* the reaction SiBr3I* → SiBr3* + I* on Si-terminated tetragonal MoSi2(112): rev-vdW-DF2 (remark: not checked against measurements; an adsorbate has partly split) reaction energy (each species adsorbed separately) -1.21 eV
* the reaction CCHCHCHO* → CCHCHCO* + H* on W(110): r2SCAN+rVV10//rev-vdW-DF2 (remark: not checked against measurements) reaction energy (each species adsorbed separately) -0.83 eV
* the reaction iPr-amd* → CH3CH(CH3)NCCH3* + CH3CH(CH3)N* on Al-terminated θ-CuAl2(001), iPr-amd: N,N'-diisopropylacetamidinate: r2SCAN+rVV10//rev-vdW-DF2 (remark: not checked against measurements) reaction energy (each species adsorbed separately) -1.16 eV
* H loss from cyclo[C(CH2CH3)CCHCHCH]* to the surface, giving cyclo[C(CHCH3)CCHCHCH]* + H*, on Ru(10-15): optB88-vdW//rev-vdW-DF2 (remark: not checked against measurements) reaction energy (each species adsorbed separately) -0.29 eV